Simulation summary

When CaHfIr (space group P4/nmm) is calculated with r2SCAN+SOC, the density of states within about 0.2 eV of the Fermi level is 1.062 states/eV per atom.